Within transition-state theory on rev-vdW-DF2//r²SCAN+rVV10, the reaction HfCp(NMe2)3 → C11H22HfN3* + H* (by C-H scission; HfCp(NMe2)3 = (cyclopentadienyl)tris(dimethylamido)hafnium) at a full inhibitor layer of butyltrihydroxysilane (bound by Si(nBu)(OH)3 → SiC4H11O3* + ½ H2; 5.4 per nm²), less one molecule per cell, on clean Cu(111) (A = 1.48 nm², P = 10 Pa) (remark: not checked against measurements; a surface atom is drawn up, over an unknown barrier; from a constrained structure, not a true saddle; the final products' energy is unknown; the inhibitors move aside, over an unknown barrier; the reference layer relaxed to a lower form; with estimated vibrations) is found to have a base-10 logarithm of the per-site net rate in s⁻¹ at 150 °C, assuming no competing reactions of -39.8, a base-10 logarithm of the per-site net rate in s⁻¹ at 250 °C, assuming no competing reactions of -32.7 and a base-10 logarithm of the per-site net rate in s⁻¹ at 350 °C, assuming no competing reactions of -27.8.
The reaction [C4H9S]* + SiH3(NSi2H6) → NSi2H6* + [C4H9S]SiH3 at a full inhibitor layer of butanethiol (bound by BuSH → C4H9S* + ½ H2; 6.1 per nm²), less one molecule per cell, on bare W(110) (1.48 nm² cell) was studied in optB88-vdW//r²SCAN+rVV10 (remark: not checked against measurements; the reference layer relaxed to a lower form; the top may be a constrained point on the way into the layer), where its transition-state energy referenced to the reactants at infinite separation equals 0.55 eV.
The reaction Si-H* + Ru(EtCp)2 → Si-Ru(EtCp)* + EtCpH (Ru(EtCp)2 = bis(ethylcyclopentadienyl)ruthenium) at a full inhibitor layer of butanethiol (bound by BuSH + NH2* → C4H9S* + NH3; 3.4 per nm²) on Si(100)-(2×1), with one NH2 and one H on each dimer, and every NH2 on the same side of the row (1.18 nm² cell) was studied in HSE06-D3(BJ)//r²SCAN+rVV10 (remark: not checked against measurements), where its transition-state energy referenced to the reactants at infinite separation equals 1.96 eV, its activation barrier from the adsorbed state equals 2.66 eV, its E(adsorbed products) − E(separated reactants) equals 1.68 eV and its reaction energy from the separated reactants to the separated products equals 1.16 eV.
The reaction [C6H5N]H* + HfCl4 → [C6H5N]HfCl3* + HCl at a full inhibitor layer of aniline (bound by aniline → C6H6N* + H*; 1.7 per nm²), less one molecule per cell, on bare amorphous HfO2 (1.19 nm² cell) was studied in ωB97M-V//r²SCAN+rVV10 (remark: not checked against measurements; from a constrained structure, not a true saddle; one patch of a glass that a learned potential made; the reference layer relaxed to a lower form; the true top may be higher), where its transition-state energy referenced to the reactants at infinite separation equals -1.33 eV and its activation barrier from the adsorbed state equals 2.09 eV.